{"compound": "LiNbPtCd", "space_group": "F-43m, cubic", "system": "lattice fixed to that of LiNbPtZn", "method": "HSE06", "calculated band gap [eV]": 1.20}
{"compound": "AgCuAl2", "space_group": "R3m, rhombohedral", "method": "HISS", "calculated band gap [eV]": 0.00}
{"compound": "ordered LiMg0.5Zn0.25Cd0.25As", "space_group": "I-42m, tetragonal", "method": "r²SCAN", "calculated band gap [eV]": 1.46}
{"compound": "Li2TeBr6", "space_group": "P-31m, trigonal", "method": "rVV10", "elastic stiffness constant C33 [GPa]": 25.47, "elastic stiffness constant C44 [GPa]": 5.17, "maximum zone-centre vibrational frequency of the computational cell [1/cm]": 256.5, "polycrystalline Poisson's ratio ν (Hill average)": 0.282}
{"compound": "Ca2RhGaN", "space_group": "P4/mmm, tetragonal", "method": "vdW-DF3-opt1", "E_f [eV atom⁻¹]": -0.69}
{"compound": "ordered In2S2.5Te0.5", "space_group": "C2/m, monoclinic", "method": "r²SCAN", "lowest Γ-point phonon frequency excluding acoustic modes (imaginary reported as negative) [1/cm]": 26.16}
{"compound": "MgTi2W", "space_group": "P4/mmm, tetragonal", "method": "PBEsol", "density of electronic states g(E) within roughly 0.2 eV on either side of the Fermi level [states/eV per atom]": 1.037, "average Fermi velocity [10⁵ m/s]": 2.630, "shear modulus (VRH average) [GPa]": 49.28, "isotropic Young's modulus in the Voigt–Reuss–Hill (VRH) scheme [GPa]": 126.8, "elastic stiffness constant C11 [GPa]": 207.4, "elastic stiffness constant C12 [GPa]": 85.53}
{"compound": "ordered Zr1.5Ti0.5N2O", "space_group": "Amm2, orthorhombic", "method": "MACE-MPA-0 (machine-learned potential)", "shear modulus (VRH average) [GPa]": 22.33, "isotropic Young's modulus in the Voigt–Reuss–Hill (VRH) scheme [GPa]": 63.39, "maximum zone-centre vibrational frequency of the computational cell [1/cm]": 761.6, "alloy formation enthalpy from the I4/mmm parent compounds Zr2N2O and Ti2N2O [meV atom⁻¹]": 19.02, "polycrystalline Poisson's ratio ν (Hill average)": 0.419, "isotropic aggregate VP [km/s]": 6.387}
{"compound": "SrBiBS4", "space_group": "C2/m, monoclinic", "system": "ε_biax = -2.4% in the (100) plane", "method": "r²SCAN", "E(ε) − E(0) [meV atom⁻¹]": 7.347, "direction-averaged in-plane stress σip (positive for tension) [GPa]": -2.196}
{"compound": "ZrAgGa2", "space_group": "P4/mmm, tetragonal", "system": "at 4.5 GPa", "method": "r²SCAN", "remark": "without LO-TO splitting", "highest Γ-point phonon frequency [1/cm]": 237}
{"compound": "YNi3Cu2", "space_group": "P6/mmm, hexagonal", "method": "r²SCAN", "remark": "without LO-TO splitting", "highest Γ-point phonon frequency [1/cm]": 312}
{"compound": "LaAlF6", "space_group": "Fm-3m", "method": "HSE06", "mean atomic volume [Å^3/atom]": 17.7}
{"compound": "ordered Zr0.5Hf0.5Ru", "space_group": "P4/mmm, tetragonal", "method": "PBEsol", "ρ(300 K) [micro-ohm cm]": 6.5}
{"compound": "ordered SnSe0.5S1.5", "space_group": "R-3m, rhombohedral", "system": "ε_biax = +1.2% in the (0001) plane", "method": "r²SCAN", "remark": "without LO-TO splitting", "highest Γ-point phonon frequency [1/cm]": 309}
{"compound": "CaZnO2", "space_group": "R-3m, rhombohedral", "method": "PBEsol", "electron effective mass [m_e]": 0.53}
{"compound": "LuHBr", "space_group": "R-3m, rhombohedral", "system": "lattice fixed to that of LuHCl", "method": "r²SCAN", "density of electronic states g(E) within roughly 0.2 eV on either side of the Fermi level [states/eV per atom]": 0.117}